Within TASK, a regular Si atom (as a self-trapping site) near the interface of SiO2 on the polar faces of 4H-SiC (a-SiO$_{2}$/4H-SiC(0001) Si-face, interface 1, 1.4 Å into the a-SiO$_{2}$, site bonded to 4 O) (remark: one site in one model; shallow levels aren't counted) is found to have a stable charge across the gap of 4H-SiC of 0.00 e.
Within LAK on r²SCAN geometries, a Ga atom (bonded to 4 O; to 5 O without the defect; 2.89 Å from the defect) at an O vacancy holding two H (charge 0; as two H on metals; the missing O was bonded to 3 Ga; nearest metals Ga at 1.7 Å, Ga at 2.1 Å, Ga at 2.9 Å, Ga at 3.2 Å and Ga at 3.5 Å) in a-Ga$_{2}$O$_{3}$ (remark: such values missed their lab check; a learned potential made the glass; the sign means little, as η is near 1) is found to have a quadrupole coupling C_Q of ⁷¹Ga of 28.4 MHz.